gaseous Rh(SiH3)(CO)3⁺, doublet, cation of: tricarbonyl(silyl)rhodium by ωB97X-D3(BJ) → max. bond angle C-Rh-Si 97 degrees